Q: What does DFT (r2SCAN) give for an O atom (bonded to 3 In and 1 Zn at 1.89 to 2.33 Å) in amorphous In-Zn-O with In:Zn = 2:1 (defect-free, quenched sample 3) (remark: such values missed their lab check; a learned potential made the glass)?
A: The quadrupole coupling C_Q of ¹⁷O is 1.47 MHz and the field-gradient asymmetry η is 0.84.

Task: estimate the DFT-PBEsol result for B on P's site in zinc-blende AlP [F-43m] (neutral, 2 unpaired electrons) (remark: rough, as its electronic state depends on the k-points).
Answer: on-site force constant of B (softest direction) 7.4 eV/Å², on-site force constant of B (intermediate direction) 7.7 eV/Å² and on-site force constant of B (stiffest direction) 12.5 eV/Å²

Q: What does r²SCAN+rVV10 give for the band of the Si-O stretch of OH bonded to Si (mixed with the bend of OH bonded to Si; motion of the slab's own bonds; the 3rd highest in wavenumber of 3 such; one mode per cell) at the reacting site after the step O-HfBr3* + H → O-HfBr2* + HBr (earlier: HfBr4 binds at O-H and loses Br as HBr) on α-cristobalite SiO2(101) with 4.9 single silanols per nm² (1.6 nm² cell) (remark: the product may have lower forms)?
A: The mean length of the stretching bonds is 1.639 Å and the Cartesian force constant between the bond's two atoms (along the bond) is 25.1 eV/Å².

Task: estimate the r²SCAN-D4//ωB97X-D3(BJ) result for the gas-phase ion-pair formation e⁻ + WO2(NMe2) → WO2⁻ + NMe2⁺ (rearranged) + e⁻ (remark: not checked against measurements).
Answer: thermochemical threshold energy at 0 K 8.15 eV

Task: estimate the DFT (r2SCAN) result for nickel monoaluminide [Pm-3m] (in tension along [221], other stresses relaxed) (remark: past the first instability in r2SCAN).
Answer: shortest Ni-Al distance (among the unstrained crystal's neighbours, at the highest stress) 2.44 Å, longest Ni-Al distance (among the unstrained crystal's neighbours, at the highest stress) 2.93 Å, shortest Ni-Ni distance (among the unstrained crystal's neighbours, at the highest stress) 2.74 Å, longest Ni-Ni distance (among the unstrained crystal's neighbours, at the highest stress) 3.12 Å, shortest Al-Al distance (among the unstrained crystal's neighbours, at the highest stress) 2.74 Å and longest Al-Al distance (among the unstrained crystal's neighbours, at the highest stress) 3.12 Å

Task: estimate the DD-PBE0 on HSE06 geometries result for the S-vacancy pair (S_N–Va_B) in c-boron nitride (charge -1, spin 1/2, about C3v symmetry, nucleus: B with 4 N at 1.55 to 1.57 Å, 6.09 Å from the atom with the most spin, mean of 3 alike).
Answer: isotropic ¹¹B hyperfine coupling a 1.13 MHz, axial ¹¹B hyperfine coupling b (A∥ = a + 2b) 0.34 MHz, quadrupole coupling eQVzz/h of ¹¹B -0.22 MHz and net spin on the atom (in its Voronoi cell) 0.002 electrons

Q: What does HSE06 on r²SCAN+rVV10 geometries give for a T-phase (P42/nmc) Hf0.5Zr0.5O2 (001) film with 8 layers of metal ions and vacuum on both sides (indexed on a 3.6 × 3.6 × 5.2 Å cell, Hf and Zr in alternate planes, with 2 × (O replaced by 2 F) on each face per 26 Å² cell) (remark: this method missed its lab check; it may have no barrier to the lower form; only metastable; the k-mesh can miss a band edge)?
A: The ionisation energy (from the bulk band edge, face with the higher vacuum level) is 9.59 eV and the ionisation energy (from the bulk band edge, face with the lower vacuum level) is 9.55 eV.

Q: What does rev-vdW-DF2 give for the dissociation of SiH3CH3* into SiH2CH3* and H* on the Si-terminated C54 TiSi2(111) surface precovered with 5.9 I atoms/nm² (1.36 nm² cell) (remark: the layer has a lower arrangement that the search missed; the layer rearranges into a higher form than its reference, and a lower one may exist)?
A: The Si-H distance in the transition state (breaking bond) is 2.15 Å, the magnitude of the transition state's imaginary frequency (rigid slab) is 348 cm-1, the net Bader charge on the adsorbate in the transition state is -0.68 e and the zero-point correction to the forward barrier is -0.08 eV.

Q: What does r²SCAN on r²SCAN+rVV10 geometries give for an O atom (bonded to C, and to 2 Ga of the surface) of intact adsorbed acetic acid on bare β-Ga2O3(010) (coverage 0.73 per nm²) (remark: the surface is metastable, as it has a lower form; at best metastable, as a reacted form is lower; a bond of the surface opens)?
A: The Bader charge of O (ground state) is -1.23 e, the Bader charge of O (with the core hole, counting its charge) is -0.74 e and the adsorbate's gain of Bader electrons with the core hole (which overstates the charge transfer) is 0.38.

Q: What does rev-vdW-DF2 give for the reaction CoH(PF3)4* → Co(PF3)4* + H* on Co/Si-terminated CoSi(100) precovered with 5.1 CH3 per nm² (1.56 nm² cell) (remark: this method missed its lab check on clean surfaces' barriers; it may split as it lands; the barrier may be too high, as the path starts above the reactants' lowest state)?
A: The activation barrier from the adsorbed reactant is 0.65 eV.

Task: estimate the r²SCAN on HSE06 geometries result for the C-Ti pair (C_Si–Ti_Si) in beta-silicon nitride [P63/m] (charge +1, spin 1/2, about C1 symmetry, nucleus: N with 3 Si at 1.74 to 1.75 Å, 2.81 Å from the atom with the most spin) (remark: in a test radical the isotropic part was over 25% off the all-electron value).
Answer: isotropic ¹⁴N hyperfine coupling a 7.11 MHz and axial ¹⁴N hyperfine coupling b (A∥ = a + 2b) 3.89 MHz

Q: What does DFT (r2SCAN) give for a Zn atom (bonded to 4 O; 2.29 Å from the defect) at an O vacancy with two H 4.1 and 4.2 Å away (charge 0; as two H on metals; the missing O was bonded to 4 In; the metals nearest to the vacant site are In at 2.3 Å, In at 2.6 Å, In at 2.6 Å, In at 2.8 Å and Zn at 3.0 Å) in amorphous In-Zn oxide (In:Zn = 1:2) (remark: not checked against measurements; a learned potential made the glass; with the core hole its sign may differ)?
A: The initial-state Zn 1s binding-energy shift (relative to its element's mean in the defect-free film) is 0.52 eV and the initial-state Zn 1s binding-energy shift (relative to the same atom without the defect) is 0.04 eV.

Task: estimate the DFT (r2SCAN) result for an O atom (of a hydroxyl; neighbours In at 2.09 Å (which has 5 O), In at 2.12 Å (6 O); H at 0.981 Å; 0.98 Å from the defect) at an O vacancy holding two H (charge +2; as one H on metal and a hydroxyl; the missing O was bonded to 2 In and 2 Ga; nearest metals Ga at 1.9 Å, In at 2.2 Å, In at 2.3 Å, Ga at 3.3 Å and Ga at 3.5 Å) in amorphous In-Ga-O with In:Ga = 2:1 (remark: not checked against measurements; a learned potential made the glass; without the cell's charged background, about 0.2 eV higher per unit of positive charge; with the core hole its sign may differ).
Answer: initial-state O 1s binding-energy shift (relative to its element's mean in the defect-free film) 0.77 eV and initial-state O 1s binding-energy shift (relative to the same atom without the defect) 0.88 eV

Task: estimate the optB88-vdW//rev-vdW-DF2 result for the reaction Al(dmap)* → Al* + dmap* on Al/Cu-terminated η2-CuAl(001) (axes b < c < a) (dmap: 1-dimethylamino-2-propoxide) (remark: the same calculation in rev-vdW-DF2 missed its lab check; DFT didn't follow the whole path).
Answer: activation barrier from the adsorbed reactant 1.23 eV

Task: estimate the RPBE//r²SCAN+rVV10 result for the reaction PH2C(CH3)3(g) → PHC(CH3)3* + H* (dissociative adsorption) at the two atoms of one dimer (bare As and bare As) on clean GaAs(001)-β2(2×4) (the dimer is a top one, 2.55 nm² cell) (remark: r2SCAN+rVV10 missed its lab check on barriers; the adsorbed state is at another site).
Answer: activation barrier (from the adsorbed state) 1.50 eV

Q: What does r²SCAN on HSE06 geometries give for Mo substituting for Ti (Mo_Ti) in rutile titanium dioxide [P42/mnm] (charge 0, spin 1, about C2h symmetry, nucleus: O with 3 Ti at 1.94 to 1.97 Å, 5.44 Å from the atom with the most spin, mean of 2 alike) (remark: in a test radical the isotropic part was over 25% off the all-electron value)?
A: The isotropic ¹⁷O hyperfine coupling a is -1.02 MHz and the axial ¹⁷O hyperfine coupling b (A∥ = a + 2b) is 0.04 MHz.